Simulation summary

antifluorite lithium sulfide by PET-MAD-S 1.6 (machine-learned potential) => wavenumber of the lowest-lying optical phonon at the Brillouin zone centre (negative if imaginary) 331.8 cm^-1